Simulation summary

[LAK on r2SCAN geometries] glassy InGaZnO4, O atom (bonded to 2 In, 1 Ga and 1 Zn; 3.26 Å from the defect) at interstitial H (charge +1; as a hydroxyl; nearest metals Zn at 2.5 Å, Ga at 2.5 Å, In at 2.6 Å, In at 3.4 Å and In at 3.4 Å) (remark: such values missed their lab check; a learned potential made the glass): quadrupole coupling C_Q of ¹⁷O = -3.40 MHz